Simulation summary

r2SCAN gives ordered LiCaBr1.5Cl1.5 in P1 a mean distance from Br to its 4 nearest neighbours of 2.832 Å.
HSE06 gives SrCu2SiSe2Te2 in C2 (on the lattice of BaCu2SiSe2Te2) a theoretical smallest direct gap of 2.183 eV.
HSE06 predicts that KLi3TiS4 in P-43m has a lattice constant a of 6.112 Å, a density of 1.717 g/cm³ and a mean distance to the nearest neighbour of 2.426 Å.
rev-vdW-DF2 gives Hf3TiSn2 in Fmm2 a volume of 21.8 Å³ per atom.
HSE06 predicts that LaPdGa in Imm2 has a density of states within about 0.4 eV of the Fermi level of 0.524 states/eV per atom.
rev-vdW-DF2+U gives Sc3VO4Br4 in Fmm2 (under an applied pressure of 6 GPa) a net magnetic moment of 0.17 μB per atom.
PBEsol predicts that KBrF in I4/mmm has a volume of 23.5 Å³ per atom.
PBEsol predicts that Cs2HfCl4Br2 in C2/m has a volume of 31.8 Å³ per atom.
r2SCAN predicts that Pt2IBr3 in P1 has a formation energy of -0.41 eV per atom.
PET-OMAD-S (machine-learned potential) gives ordered Na0.5Li0.5NbS2 in P-3m1 an elastic constant C44 of 43.91 GPa, a Poisson's ratio (Hill average) of 0.238, a longitudinal speed of sound in a polycrystal of 5.782 km/s, a transverse speed of sound in a polycrystal of 3.389 km/s and an elastic Debye temperature of 439.9 K.
HSE06 gives ordered TaMoGe0.5Si0.5 in P4mm a density of states within about 0.2 eV of the Fermi level of 0.593 states/eV per atom.
r²SCAN+D3(BJ) gives AlSb in P42/mnm (remark: doubtful: it includes the strain energy of another functional's geometry) a formation energy of -0.15 eV per atom. As measured, AlSb (F-43m) has a formation enthalpy of -50.4 kJ/mol, or -0.261 eV/atom (298 K).